First-principles data

- SiC (P3m1): PET-OMat-S (machine-learned potential) energy relative to the P63mc structure 0.03 meV/atom